According to G0W0@HSE06 (with r2SCAN's spin-orbit coupling added), Sr2Bi2O7 (space group Imma) (start: HSE06) has a min. Eg^dir (G0W0+SOC, HSE06 start) of 2.45 eV and a G0W0+SOC offset of the lowest direct gap above the band gap (HSE06 starting point) of 0.12 eV.